{"compound": "ZnSiN₂ (112̄0) surface", "space_group": "P3m1, No. 156", "system": "9.1 Å thick", "method": "LDA", "electron affinity [eV]": 4.02}
{"compound": "GaAl₂P₂As (010) surface", "space_group": "Imm2, No. 44", "system": "7.8 Å thick", "method": "PBEsol", "electron affinity [eV]": 4.37}